DFT results

a-Y$_{0.46}$Hf$_{0.38}$Al$_{0.16}$O$_{0.935}$N$_{0.503}$ / r2SCAN meta-GGA (remark: a learned potential made the glass) / static relative permittivity: 19.5
a-(HfO$_2$)$_{0.93}$(PbO)$_{0.07}$ / r2SCAN meta-GGA (remark: a learned potential made the glass) / static relative permittivity: 19.5
a-Ge$_{23}$As$_{15}$Te$_{62}$ / r2SCAN meta-GGA (remark: a learned potential made the glass) / static relative permittivity: 22.3
amorphous Al70Ca30 oxide / r2SCAN meta-GGA (remark: a learned potential made the glass) / static relative permittivity: 10.2